First-principles data

| Compound | Space group | Theory | Energy of mixing from Mg6GeO8 and Zn6GeO8 in the Fm-3m structure [meV/atom] |
|---|---|---|---|
| Mg2Zn4GeO8 | I4/mmm | SCAN+rVV10 | -2.572 |